Compound & Space group & System & Theory & Remark & Result \\
\hline
rhombohedral ScSbTe$_3$ & R3m, #160 & - & r2SCAN+rVV10 & - & computed energy gap 0.70 eV \\
cubic MgCuAs & F$\bar{4}$3m, #216 & - & DFT (r2SCAN) & - & shear modulus G 43 GPa; Young modulus 111 GPa \\
orthorhombic ZrSnTe$_4$ & Cmc2$_1$, #36 & - & hybrid DFT (HSE06) & - & computed smallest direct band-gap energy E$_g$,dir 0.70 eV \\
hexagonal NaBC & P6$_3$/mmc, #194 & - & DFT (r2SCAN) & - & mean atomic volume 9.4 A^3/atom \\
orthorhombic InSiAs & Imm2, #44 & - & hybrid DFT (HSE06) & - & computed energy gap 1.17 eV \\
orthorhombic Pr$_3$CoO$_6$ & Cmc2$_1$, #36 & - & r2SCAN+U & 4f moments left out & largest site-resolved magnetic moment 2.79 Bohr magnetons; spontaneous magnetization 0.30 T; lowest energy among non-FM spin configurations, referenced to FM 1 meV per magnetic atom \\
monoclinic Cu$_2$HgGeSe$_2$S$_2$ & C2, #5 & - & DFT (r2SCAN) & - & crystallographic density D$_x$ 6.01 g cm⁻³; energy relative to competing phases 19 meV per atom; E$_{coh}$ 3.22 eV atom⁻¹ \\
monoclinic BaSeF & C2/m, #12 & - & r2SCAN+rVV10 & - & formation energy per atom -2.95 eV atom⁻¹ \\
orthorhombic Y$_3$Sc$_2$Rh$_3$ & Cmcm, #63 & - & DFT (r2SCAN) & - & mean atomic volume 22.1 A^3/atom \\
tetragonal GdCoC & P4$_2$/mmc, #131 & - & DFT (r2SCAN) & - & largest site-resolved magnetic moment 6.95 Bohr magnetons; spontaneous magnetization 0.00 T; Fermi-level spin polarization magnitude 0.00 %; lowest energy among non-FM spin configurations, referenced to FM -45 meV per magnetic atom \\
WC-type CrC & P-6m2 & - & DFT (r2SCAN) & - & formation energy per atom 0.09 eV atom⁻¹ \\
ZnTi6N4 & P63/mmc & double counting: following, bands: r2scan, kelvin: 600 & r2SCAN+DMFT at 600 K & - & magnetic-ion contribution to the states at the poorer edge of the DMFT gap (0 if there is no gap or a wide band sets it) 0.00 % \\